Computed values

Compound, Space group, System, Theory, Remark, Result
ZrTe (zirconium monotelluride), P-6m2, uniaxially strained by +1.5% along [1-100], AM05, -, mean Fermi speed 2.564 10⁵ m/s
MoPt3, Pm-3m, "ε_biax = +1.5% in the (001) plane, all other strains zero", DFT-PBEsol, doubtful, mean Fermi speed 3.027 10⁵ m/s
HfPo, P63/mmc, -, DFT-HSE06, doubtful, mean Fermi speed 5.445 10⁵ m/s
InPbTe2, P4/mmm, -, DFT-HSE06, doubtful, mean Fermi speed 7.043 10⁵ m/s
FeSi, Pm-3m, -, DFT (LDA), doubtful, mean Fermi speed 1.771 10⁵ m/s
B2 IrAl, -, uniaxially strained by -0.75% along [001], DFT-r2SCAN, doubtful, mean Fermi speed 4.411 10⁵ m/s
Bi2PS, R-3m, on the lattice of Bi2AsS, DFT (LDA), -, mean Fermi speed 8.009 10⁵ m/s
L12 Pt3Ag, Pm-3m, uniaxially strained by +0.5% along [110], DFT-r2SCAN, -, mean Fermi speed 4.340 10⁵ m/s; strain-induced change in total energy 0.217 meV/atom; uniaxial stress (tension positive) 0.843 GPa
Ti3Sn, Pm-3m, +1.6% (001) biaxial strain, WC, -, mean Fermi speed 1.798 10⁵ m/s
FeAu, Pm-3m, -, DFT-PBEsol, not the ground state; doubtful, mean Fermi speed 2.680 10⁵ m/s
Sr2CoGe, R3m, uniaxially strained by -1% along [0001], DFT-PBEsol, doubtful, mean Fermi speed 2.581 10⁵ m/s
TaNiGa2, P4/mmm, -, MS2, doubtful, mean Fermi speed 4.318 10⁵ m/s
ordered EuS0.5Te0.5, P4/mmm, uniaxially strained by +2% along [100], DFT-PBEsol, -, mean Fermi speed 0.559 10⁵ m/s; spin polarisation of the electronic states near the Fermi level 94.91 %; maximum atom-resolved spin moment 6.585 μB; strain-induced change in total energy 2.058 meV/atom; uniaxial stress (tension positive) 1.268 GPa
Sc2ZrPd, P4/mmm, +1% (001) biaxial strain, DFT (LDA), -, mean Fermi speed 2.954 10⁵ m/s
In2Sn, Fm-3m, on the lattice of In2Ge, DFT-PBEsol, -, mean Fermi speed 9.878 10⁵ m/s
L12 VPd3, -, -1% (001) biaxial strain, DFT-PBEsol, doubtful, mean Fermi speed 2.130 10⁵ m/s
AuBi, P63/mmc, -, WC+SOC, doubtful, mean Fermi speed 7.597 10⁵ m/s
ZrPd, P4/nmm, on the lattice of NbPd, SCAN, doubtful, mean Fermi speed 3.646 10⁵ m/s
YNi, P63/mmc, -, DFT-PBEsol, doubtful, mean Fermi speed 4.265 10⁵ m/s
Np, P4/nmm, "+3% biaxial strain in the (001) plane, other dimensions held", DFT-PBEsol, doubtful, mean Fermi speed 1.831 10⁵ m/s
L12 Ni3Sn, -, uniaxially strained by +1.2% along [001], DFT-PBEsol, -, mean Fermi speed 1.505 10⁵ m/s; strain-induced change in total energy 0.923 meV/atom; uniaxial stress (tension positive) 2.096 GPa
CoAg2Cu, P4/mmm, -, DFT (LDA), doubtful, mean Fermi speed 2.837 10⁵ m/s; spin polarisation of the electronic states near the Fermi level -71.65 %
Mo2RhAl, P4/mmm, -, DFT-PBEsol, -, mean Fermi speed 2.744 10⁵ m/s; Voigt–Reuss–Hill shear modulus 98.10 GPa; aggregate Young's modulus Y (VRH) 258.1 GPa; elastic tensor component C11 445.5 GPa; elastic tensor component C12 89.07 GPa; elastic tensor component C13 188.8 GPa
Nb2MoRu, Fm-3m, -, DFT (LDA), doubtful, mean Fermi speed 3.554 10⁵ m/s
CsCl-type scandium monoarsenide, -, -, DFT-r2SCAN, doubtful, mean Fermi speed 3.116 10⁵ m/s
ZrPo, P63/mmc, +0.5% uniaxial strain along [1-100], r²SCAN+SOC, doubtful, mean Fermi speed 3.519 10⁵ m/s
hcp Ru, P63/mmc, -, DFT-HSE06, doubtful, mean Fermi speed 9.345 10⁵ m/s
L12 TiPt3, Pm-3m, +0.5% uniaxial strain along [001], optB88-vdW, -, mean Fermi speed 2.192 10⁵ m/s; strain-induced change in total energy 0.219 meV/atom; uniaxial stress (tension positive) 1.036 GPa
AuVTe2, R-3m, at 15 GPa, DFT-PBEsol, doubtful, mean Fermi speed 2.873 10⁵ m/s
LaGa2Sb, P4/mmm, -, DFT-HSE06, doubtful, mean Fermi speed 7.739 10⁵ m/s
PbHgTe2, Amm2, -, DFT-HSE06, doubtful, mean Fermi speed 5.273 10⁵ m/s
Cu3Li, Pm-3m, -, DFT-HSE06, doubtful, mean Fermi speed 10.46 10⁵ m/s